With DFT (PBEsol), we obtain for alpha-magnesium dihydride (-1% uniaxial strain parallel to [110]) (remark: doubtful) a uniaxial tensile stress (negative in compression) of -1.058 GPa.